{"compound": "tetragonal Ir3 Ni2", "space_group": "No. 139", "system": "on the lattice of Ir3Rh2", "method": "r²SCAN", "density of states within about 0.2 eV of the Fermi level [states/eV per atom]": 1.472}
{"compound": "tetragonal Al4 Cu5", "space_group": "No. 139", "system": "-3% uniaxial strain along [100]", "method": "WC", "density of states within about 0.2 eV of the Fermi level [states/eV per atom]": 0.308}
{"compound": "1T-TiSe2", "system": "+1.5% uniaxial strain along [1-100], other dimensions held", "method": "LDA", "density of states within about 0.2 eV of the Fermi level [states/eV per atom]": 0.342, "mean Fermi velocity [10⁵ m/s]": 3.428}
{"compound": "ZrNi2Si5", "space_group": "I4/mmm", "method": "SOGGA", "density of states within about 0.2 eV of the Fermi level [states/eV per atom]": 0.616}
{"compound": "hexagonal C1 Ga1 V2", "space_group": "No. 194", "system": "-1% uniaxial strain along [1-100]", "method": "r²SCAN+rVV10", "density of states within about 0.2 eV of the Fermi level [states/eV per atom]": 0.560, "energy relative to the unstrained cell [meV/atom]": 1.145, "uniaxial stress, positive in tension [GPa]": -3.101}
{"compound": "hexagonal Mo1 O3", "space_group": "No. 191", "method": "r²SCAN+SOC", "density of states within about 0.2 eV of the Fermi level [states/eV per atom]": 0.158, "mean Fermi velocity [10⁵ m/s]": 5.956}
{"compound": "tetragonal Ag8 V1", "space_group": "No. 139", "system": "on the lattice of VPt8", "method": "LDA", "density of states within about 0.2 eV of the Fermi level [states/eV per atom]": 0.652, "spin polarisation near the Fermi level [%]": 43.65, "largest spin moment on one atom [μB]": 2.566}
{"compound": "cubic Ga1 Mn1 Pt2", "space_group": "No. 225", "method": "rSCAN", "density of states within about 0.2 eV of the Fermi level [states/eV per atom]": 0.439, "mean Fermi velocity [10⁵ m/s]": 7.651, "spin polarisation near the Fermi level [%]": -16.44, "largest spin moment on one atom [μB]": 3.914}
{"compound": "orthorhombic Pd3 Sb2", "space_group": "No. 72", "method": "HSE06", "density of states within about 0.2 eV of the Fermi level [states/eV per atom]": 0.330}
{"compound": "tetragonal Se1 Sn1 Te1 Zn1", "space_group": "No. 119", "method": "GGA-PBEsol", "density of states within about 0.2 eV of the Fermi level [states/eV per atom]": 0.277}
{"compound": "ReCo3", "space_group": "P63/mmc", "system": "on the lattice of ReIr3", "method": "MS1", "remark": "doubtful", "density of states within about 0.2 eV of the Fermi level [states/eV per atom]": 0.754}
{"compound": "TiTaNbN3", "space_group": "P3m1", "method": "TPSS", "density of states within about 0.2 eV of the Fermi level [states/eV per atom]": 0.445}
{"compound": "tetragonal Cd1 Cu1 Se4 Zn2", "space_group": "No. 121", "method": "LDA", "density of states within about 0.2 eV of the Fermi level [states/eV per atom]": 0.540}
{"compound": "Al4Co5", "space_group": "I4/mmm", "method": "r²SCAN", "density of states within about 0.2 eV of the Fermi level [states/eV per atom]": 0.463, "spin polarisation near the Fermi level [%]": -40.38, "largest spin moment on one atom [μB]": 1.668}
{"compound": "TiCu3", "space_group": "Pm-3m", "system": "on the lattice of TiPd3", "method": "r²SCAN+rVV10", "density of states within about 0.2 eV of the Fermi level [states/eV per atom]": 1.248, "mean Fermi velocity [10⁵ m/s]": 2.643, "spin polarisation near the Fermi level [%]": 46.51, "largest spin moment on one atom [μB]": 1.130}
{"compound": "orthorhombic Ge1 Ni3 Pd2 Si3", "space_group": "No. 38", "system": "+2.4% shear strain between [010] and [100]", "method": "TASK", "remark": "doubtful", "density of states within about 0.2 eV of the Fermi level [states/eV per atom]": 0.306}
{"compound": "Nb2WGe2", "space_group": "P4/mbm", "method": "HSEsol", "density of states within about 0.2 eV of the Fermi level [states/eV per atom]": 0.450}
{"compound": "Pd6Si", "space_group": "P4/mmm", "method": "HSE06", "density of states within about 0.2 eV of the Fermi level [states/eV per atom]": 0.314}
{"compound": "tetragonal Ba1 La1 Mg2 Ni1", "space_group": "No. 123", "method": "HSE06", "density of states within about 0.2 eV of the Fermi level [states/eV per atom]": 0.410}
{"compound": "orthorhombic Nb1 Pt8 Ta1", "space_group": "No. 65", "method": "HSE06", "remark": "doubtful: the average over energy may be far from the value at the Fermi level itself, and can even change the other way", "density of states within about 0.2 eV of the Fermi level [states/eV per atom]": 0.752}
{"compound": "orthorhombic Ag1 Ni1 Y1", "space_group": "No. 51", "method": "LDA", "density of states within about 0.2 eV of the Fermi level [states/eV per atom]": 0.749}
{"compound": "orthorhombic Cu3 Ni1 Pt1", "space_group": "No. 44", "method": "rMS-RPBEl", "density of states within about 0.2 eV of the Fermi level [states/eV per atom]": 0.842}
{"compound": "tetragonal Gd1 Ni2 P2", "space_group": "No. 139", "system": "-1.6% uniaxial strain along [100]", "method": "GGA-PBEsol", "density of states within about 0.2 eV of the Fermi level [states/eV per atom]": 0.333, "spin polarisation near the Fermi level [%]": -2.39, "largest spin moment on one atom [μB]": 6.750, "energy relative to the unstrained cell [meV/atom]": 2.663, "uniaxial stress, positive in tension [GPa]": -3.807}
{"compound": "rhombohedral Ca1 Ga1 Zn2", "space_group": "No. 166", "system": "on the lattice of CaCu2Ga", "method": "GGA-PBEsol", "density of states within about 0.2 eV of the Fermi level [states/eV per atom]": 0.451, "mean Fermi velocity [10⁵ m/s]": 6.685, "shear modulus (Hill average) [GPa]": 28.53, "Young's modulus (Hill average) [GPa]": 75.06, "elastic constant C11 [GPa]": 153.9, "elastic constant C12 [GPa]": 54.10}
{"compound": "tetragonal Pt5 Sb1 Sc1", "space_group": "No. 123", "system": "at 3 GPa", "method": "LDA", "density of states within about 0.2 eV of the Fermi level [states/eV per atom]": 0.165}
{"compound": "orthorhombic Mo1 W1", "space_group": "No. 35", "system": "+1% biaxial strain in the (001) plane", "method": "WC", "density of states within about 0.2 eV of the Fermi level [states/eV per atom]": 0.574, "energy relative to the unstrained cell [meV/atom]": 4.873, "mean in-plane stress, positive in tension [GPa]": 4.806}
{"compound": "CrB-type MnB", "system": "+1% biaxial strain in the (001) plane", "method": "HISS", "density of states within about 0.2 eV of the Fermi level [states/eV per atom]": 0.238, "spin polarisation near the Fermi level [%]": -20.05, "largest spin moment on one atom [μB]": 2.930}
{"compound": "tetragonal Cu1 Ni1 O2", "space_group": "No. 98", "system": "+3% biaxial strain in the (100) plane", "method": "HSE06", "density of states within about 0.2 eV of the Fermi level [states/eV per atom]": 0.320, "energy relative to the unstrained cell [meV/atom]": 11.19, "mean in-plane stress, positive in tension [GPa]": 6.109}
{"compound": "Ni2Cu5", "space_group": "R-3m", "method": "LDA", "density of states within about 0.2 eV of the Fermi level [states/eV per atom]": 0.765, "spin polarisation near the Fermi level [%]": -46.63, "largest spin moment on one atom [μB]": 0.395}
{"compound": "orthorhombic C2 Ge2 Ta1 Ti3", "space_group": "No. 25", "system": "+1.6% uniaxial strain along [001]", "method": "r²SCAN-L", "remark": "doubtful: the average over energy may be far from the value at the Fermi level itself, and can even change the other way", "density of states within about 0.2 eV of the Fermi level [states/eV per atom]": 0.559}
{"compound": "MnP-type MoAs", "system": "+4.5% shear strain between [001] and [010]", "method": "rMS-RPBEl", "density of states within about 0.2 eV of the Fermi level [states/eV per atom]": 0.550}
{"compound": "monoclinic Co2 Ni2 Pt5 Ru1", "space_group": "No. 10", "method": "HSE06", "density of states within about 0.2 eV of the Fermi level [states/eV per atom]": 0.335, "spin polarisation near the Fermi level [%]": -5.57, "largest spin moment on one atom [μB]": 2.466}